CaYMo2O8 (#82), T/K = 600; r2SCAN+U; lattice thermal conductivity (a): 2.1 W/(m K); lattice thermal conductivity (b): 2.1 W/(m K); lattice thermal conductivity (c): 1.5 W/(m K)
Ag3Sn2Si3P6 (#217), T/K = 300; r2SCAN; lattice thermal conductivity: 1.2 W/(m K); lattice thermal conductivity in 100 nm grains: 0.94 W/(m K); lattice thermal diffusivity: 0.65 mm²/s
C4H4Li2O6 (lithium tartrate) (#9), T/K = 300; r2SCAN+rVV10; lattice thermal conductivity (a): 3.7 W/(m K); lattice thermal conductivity (b): 2.9 W/(m K); lattice thermal conductivity (c): 1.4 W/(m K)
Mn2(AsO4)(OH) (#58), T/K = 300; r2SCAN+U; lattice thermal conductivity (c): 2.4 W/(m K)
LuNbO4 (lutetium niobate) (#12), T/K = 300; r2SCAN; lattice thermal conductivity: 4.9 W/(m K); isotopically pure lattice thermal conductivity: 4.9 W/(m K); lattice thermal conductivity in 100 nm grains: 4.1 W/(m K); lattice thermal diffusivity: 2.3 mm²/s; heat capacity weighted anharmonic linewidth percent of frequency: 3.3
Cu2V2O7 (Fdd2), at 300 K; r2SCAN; lattice thermal conductivity: 1.7 W/(m K); isotopically pure lattice thermal conductivity: 1.7 W/(m K); lattice thermal conductivity in 100 nm grains: 1.5 W/(m K); lattice thermal diffusivity: 0.70 mm²/s; heat capacity weighted anharmonic linewidth percent of frequency: 3.8
Mg4P6N12Se (I-43m), at 300 K; r2SCAN; lattice thermal conductivity: 31 W/(m K); lattice thermal conductivity in 100 nm grains: 9.8 W/(m K); lattice thermal diffusivity: 16 mm²/s
TlCu2O2 (Imma), at 300 K; r2SCAN; lattice thermal conductivity (a): 4.5 W/(m K); lattice thermal conductivity (b): 2.4 W/(m K); lattice thermal conductivity (c): 2.5 W/(m K)
KNaAl2O(AsO4)2 (#62), T/K = 300; r2SCAN; lattice thermal conductivity (c): 0.68 W/(m K)
triclinic zinc molybdate, T/K = 300; r2SCAN; lattice thermal conductivity: 1.5 W/(m K); isotopically pure lattice thermal conductivity: 1.5 W/(m K); lattice thermal conductivity in 100 nm grains: 1.3 W/(m K); lattice thermal diffusivity: 0.67 mm²/s; heat capacity weighted anharmonic linewidth percent of frequency: 4.2
RbMo(SO4)2 (P-3), at 300 K; r2SCAN+U; lattice thermal conductivity: 1.5 W/(m K); isotopically pure lattice thermal conductivity: 1.5 W/(m K); lattice thermal conductivity in 100 nm grains: 1.3 W/(m K); lattice thermal diffusivity: 0.80 mm²/s; heat capacity weighted anharmonic linewidth percent of frequency: 3.6
Ga2Al2As2O9 (Pbam), at 600 K; r2SCAN; lattice thermal conductivity: 3.6 W/(m K); isotopically pure lattice thermal conductivity: 3.6 W/(m K); lattice thermal diffusivity: 1.1 mm²/s; heat capacity weighted anharmonic linewidth percent of frequency: 4.6
CaH2P2O7 (calcium acid pyrophosphate) (#15), T/K = 600; r2SCAN; lattice thermal conductivity (a): 2.4 W/(m K); lattice thermal conductivity (b): 2.4 W/(m K); lattice thermal conductivity (c): 1.9 W/(m K)
Rb4CuSi2O7 (P-1), at 300 K; r2SCAN; lattice thermal conductivity (a): 1.1 W/(m K); lattice thermal conductivity (c): 0.95 W/(m K)
Na3VOS3 (#36), T/K = 300; r2SCAN; lattice thermal conductivity (a): 1.4 W/(m K); lattice thermal conductivity (c): 1.8 W/(m K)
beta-magnesium molybdate, T/K = 300; r2SCAN; lattice thermal conductivity: 2.2 W/(m K); isotopically pure lattice thermal conductivity: 2.2 W/(m K); lattice thermal conductivity in 100 nm grains: 1.9 W/(m K); lattice thermal diffusivity: 0.98 mm²/s; heat capacity weighted anharmonic linewidth percent of frequency: 3.2
TeS (#1), T/K = 300; r2SCAN+rVV10; lattice thermal conductivity (a): 1.3 W/(m K); lattice thermal conductivity (b): 1.1 W/(m K); lattice thermal conductivity (c): 2.2 W/(m K)
CuCrF6 (#148), T/K = 600; r2SCAN+U; lattice thermal conductivity (a): 5.4 W/(m K); lattice thermal conductivity (b): 5.4 W/(m K); lattice thermal conductivity (c): 8.2 W/(m K)
MgCN2 (magnesium cyanamide) (#194), T/K = 300; r2SCAN; lattice thermal conductivity: 27 W/(m K); isotopically pure lattice thermal conductivity: 28 W/(m K); lattice thermal conductivity in 100 nm grains: 20 W/(m K); lattice thermal diffusivity: 11 mm²/s; heat capacity weighted anharmonic linewidth percent of frequency: 1.1
Sr2(CN2)F2 (#164), T/K = 300; r2SCAN; lattice thermal conductivity (a): 8.7 W/(m K); lattice thermal conductivity (b): 8.7 W/(m K); lattice thermal conductivity (c): 3.9 W/(m K)
AgSn4(PO4)6 (#2), T/K = 300; r2SCAN; lattice thermal conductivity (a): 1.6 W/(m K); lattice thermal conductivity (b): 1.7 W/(m K); lattice thermal conductivity (c): 1.9 W/(m K)
Na2Se2O7 (#2), T/K = 300; r2SCAN; lattice thermal conductivity: 1.1 W/(m K); isotopically pure lattice thermal conductivity: 1.1 W/(m K); lattice thermal conductivity in 100 nm grains: 0.99 W/(m K); lattice thermal diffusivity: 0.49 mm²/s; heat capacity weighted anharmonic linewidth percent of frequency: 5.2
skutterudite iridium triantimonide, T/K = 600; r2SCAN; lattice thermal conductivity: 8.3 W/(m K); isotopically pure lattice thermal conductivity: 8.3 W/(m K); lattice thermal conductivity in 100 nm grains: 3.9 W/(m K); lattice thermal diffusivity: 5.1 mm²/s; isochoric heat capacity: 1.61 MJ/(m³ K); heat capacity weighted anharmonic linewidth percent of frequency: 0.50
HfTa(PO4)3 (#161), T/K = 300; r2SCAN; lattice thermal conductivity (a): 1.5 W/(m K); lattice thermal conductivity (b): 1.5 W/(m K); lattice thermal conductivity (c): 1.2 W/(m K)